Calculated properties

Ca6Sn2NF (space group Fm-3m)
functional: r2SCAN meta-GGA
magnetic moment: 0.0 μB per atom

tetragonal intermetallic Hf2MoTl (space group P4/mmm)
functional: r2SCAN meta-GGA
formation enthalpy: -0.1 eV/atom

triclinic DyMoO4Br (space group P-1)
functional: r2SCAN meta-GGA
formation enthalpy: -2.7 eV/atom

hexagonal intermetallic YRh3 (space group P6_3/mmc)
functional: r2SCAN meta-GGA
rigidity modulus: 69 GPa
E: 183 GPa

antiperovskite manganese nickel nitride (space group Pm-3m)
functional: r2SCAN meta-GGA
formation enthalpy: -0.4 eV/atom

hexagonal potassium thallium oxide (KTlO2) (space group P6_3/mmc)
functional: GW (G0W0@r2SCAN)
computed electronic band gap: 2.2 eV

Ca4Bi2O (space group I4/mmm)
functional: Boltzmann equation in r2SCAN+rVV10
mean phonon Γ/ω (r2SCAN+vdW, 300 K): 31.3 %

monoclinic Sr2Ti6O11N2 (space group C2/m)
functional: r2SCANh
computed electronic band gap: 3.3 eV

triclinic lanthanum iron oxide (La2FeO6) (space group P-1)
functional: r2SCAN meta-GGA
magnetic moment: 0.0 μB per atom

double perovskite Ba2MnWO6 (space group Fm-3m)
functional: derived from displacements and Berry phases for the dielectric response (r2SCAN+U)
average frequency of the IR-active modes: 154 cm^-1

monoclinic yttrium aluminum germanide (Y2Al2Ge3) (space group C2/m)
functional: r2SCAN meta-GGA
Ep,mid/Ep,max of the three principal plasma energies: 0.86
solar absorptance of a flat surface: 51 %
visible light transmission (VLT) at 200 nm film thickness: 0.00 %
plasmonic quality factor −ε1/ε2 at 555 nm: 0.00
power reflection coefficient at 555 nm: 48 %
polarization-dependent reflectance difference (555 nm): 6 points

orthorhombic Zn2Sn2SbP3 (space group P222_1)
functional: r2SCAN meta-GGA
ε(0): 15